Calculated properties

RPBE gives GB diffusion of O in the Σ5 (210)[001] symmetric tilt GB of fcc Ag (remark: the same calculation in r2SCAN missed its lab check) an energy of the substitutional O above the most stable state of O there of 0.08 eV and an energy of the interstitial O above the most stable state of O there of 0.00 eV.